Simulation summary

the 6-cation-layer rutile (P42/mnm) TiO₂(110) slab in vacuum (2×1 cell, bare, 1 Zn and 1 V_O per 38 Å² cell with Zn substituted for Ti, dopants in the outermost cation layer) was studied in PBEsol on r2SCAN+rVV10 geometries (remark: not checked against measurements), where its solution energy (taking up wurtzite ZnO and giving off rutile TiO2) equals 1.238 eV per Zn and its vacuum-level offset of the doped film minus that of the undoped film (dopant-side face relative to the opposite face) equals -0.34 eV.
N_O in cubic In₂O₃ (spin state with total moment 0 μB for defect charge +5 and 1 μB for defect charge +4) was studied in HSE06 (remark: it has rearranged away from the named sites; an unsure charge correction; the same atoms are lower as another defect; the host itself traps this carrier about as well), where its trap level Et − Ev (5+/4+) equals 0.18 eV and its trap depth Ec − Et (5+/4+) equals 2.42 eV.
Within PBEsol, the band of the bend of CH bonded to two C and Hf (the 2nd highest in wavenumber of 6 such; 2 modes per cell) at the reacting site before the step O-Hf(C5H5)2Cl* + H2O → O-Hf(C5H5)2(OH)* + HCl (earlier: HfCp2Cl2 binds at O-H and loses Cl as HCl) on α-cristobalite SiO2(101) with 4.9 single silanols per nm² (1.6 nm² cell) (remark: such values missed their lab check in r2SCAN+rVV10) is found to have an intensity-weighted mean harmonic frequency of 1229 cm⁻¹.
Within PBEsol ΔSCF on r2SCAN+rVV10 geometries, an O atom (in Cl2MoO2; bonded to Mo) of reacted MoO2Cl2 (turned into BrCl2MoO2 (with Br from the slab, on Si)) on Br-terminated Si(100)-(2×1) (one Br per dimer atom) (at a coverage of 0.85/nm²) (remark: its lab check passed, but had no case like this; other products may be lower; less sure, as electrons probably drifted into a level that the hole pulls down) is found to have an O 1s BE (vs. E_vac of the adsorbate-free surface, one-point calibration to experiment) of 536.48 eV.
The 12 O atoms (those within 4 Å of the defect) at an O vacancy (charge 0; the missing O was bonded to 3 Ga; nearest metals Ga at 1.5 Å, Ga at 1.6 Å, Ga at 2.2 Å, Ga at 3.1 Å and Zn at 3.5 Å) in amorphous oxide of Ga and Zn in the atomic ratio 5:1 was studied in r2SCAN (remark: not checked against measurements; a learned potential made the glass), where its mean O 1s binding energy shift in the initial-state approximation, relative to the same atoms without the defect equals -0.07 eV.
Within HSE06, W on Mg's site in MgZnSe2 [P-4m2] (an ordered alloy) is found to have a distance between W and its nearest neighbor Se in the 0 charge state of 2.52 angstrom and a displacement of W from the lattice site in charge state 0 of 0.27 angstrom.
Within PBEsol, a supported Au_6 cluster on Mo(110) with a half-monolayer (2×1) adlayer of O in 3-fold hollows (most stable cluster geometry obtained, surface reaction not included) (remark: the same calculation in r2SCAN+rVV10 missed its lab check; a larger cell may hold a lower, longer shape) is found to have an Eb = [n E_adatom/slab − E_cluster/slab − (n − 1) E_slab]/n of 0.01 eV, a detachment energy of one atom to an isolated adatom of 0.04 eV, an energy per atom above the bulk-metal reference of 0.48 eV, an E_bind per atom, free-atom reference (positive = stable) of 3.25 eV, a splitting energy into 4-atom + 2-atom adsorbed clusters of -0.38 eV and a splitting energy into 3-atom + 3-atom adsorbed clusters of -1.17 eV.
An Al atom (bonded to 3 N at 1.87 to 1.88 Å and 1 Se at 2.38 Å; bonded to the added Se; 1.0 Å into the Al0.25Ga0.75N from the interface at the metal face (0001) of Al0.25Ga0.75N) at an N dangling bond (backed by two Si and one Al) with Se in place of the N (charge 0; 1.4 Å into the amorphous Si3N4 from the interface at the metal face (0001) of Al0.25Ga0.75N) in a stack of Si₃N₄/Al₀.₂₅Ga₀.₇₅N system (polar Al₀.₂₅Ga₀.₇₅N orientations) was studied in HSE06 (remark: one small model of the interface), where its IAO partial charge on Al in the ground state equals 0.95 e.
Within PBEsol, Zr randomly substituted for Cu in Cu [Fm-3m, cubic] (5.8 defects per 100 lattice sites) is found to have a smallest nearest-neighbour separation between zirconium atoms of 2.80 angstrom, a shortest Zr–Cu distance of 2.53 angstrom and a smallest nearest-neighbour separation between copper atoms of 2.34 angstrom.
the gas-phase protolysis SiF3NH2 + NH3 → SiF2(NH2)2 + HF was studied in r2SCAN-D4//ωB97X-D3(BJ), where its ΔHr(T = 298 K) equals 76.0 kJ/mol.
Within r2SCAN, an O atom (bonded to 3 In; 3.70 Å from the defect) at interstitial H (charge -1; as H on metal; nearest metals In at 1.9 Å, In at 2.1 Å, Ga at 2.3 Å, Ga at 2.6 Å and In at 2.8 Å) in In-Ga-Zn oxide (amorphous, 10:1:1 metal atomic ratio) (remark: such values missed their lab check; a learned potential made the glass; usually not the lowest form at this charge) is found to have a nuclear quadrupole coupling constant C_Q of ¹⁷O of -3.47 MHz and a quadrupolar asymmetry of 0.74.
single-layer WSe₂ stacked on polar single-layer In₂S₃ with the α-In₂Se₃ structure ((2×2)/(√3×√3)R30° supercell, polar layer strained to match, polarization pointing away from WSe₂ on its octahedral side) was studied in rev-vdW-DF2 (remark: not checked against measurements; rough, as the gap is nearly or fully closed), where its voltage of the top-side vacuum with respect to the bottom-side vacuum equals -0.967 V.
The (As_P–V_P) defect complex in GaP (in the lowest-energy configuration along its migration path) was studied in HSE06 (remark: a rival form or path lies close; not checked against measurements), where its lowest eigenvalue of the elastic dipole tensor in charge state -1, with the Fermi level at the VBM (positive for lattice expansion) equals -14.4 eV, its median eigenvalue of Pij for q = -1 and EF = Ev (positive = lattice expansion) equals -14.2 eV and its maximum eigenvalue of the elastic dipole tensor Pij for q = -1 and EF = E_VBM (positive = expansive) equals 1.7 eV.
a polar o-phase (Pca21) ZrO₂ (001) film with 6 layers of metal ions and vacuum on both sides (polar axis c, 1×2 cell, 2 OH⁻ on the positive face and 2 H⁺ on the negative face, co-doped with 1 Al for Zr and 1 F for O per 53 Å² cell, dopants in the middle layers) was studied in r2SCAN+rVV10 (remark: not checked against measurements; includes a rearrangement of a face; sensitive to the arrangement of H; its sign can depend on which middle layer the dopants took), where its change in vacuum-level discontinuity on dopant incorporation (surface with positive polarization charge minus surface with negative polarization charge) equals -1.47 eV.
Interstitial N in ZrSiO4 [I41/amd] (in the lowest form on its migration path) was studied in HSE06 (remark: not checked against measurements), where its V_rel (q = +3, EF = VBM) equals 9.0 Å^3 and its charge-state +3 relaxation volume, Fermi level pinned to the conduction band edge equals 22.3 Å^3.
interstitially incorporated Ag in amorphous Ta₂O₅ (average of the lowest-energy sites of the cells) was studied in DD-PBE0 on r2SCAN geometries (remark: not checked against measurements; a learned potential made the glass), where its trap level Et − Ev (2+/+) equals 1.32 eV.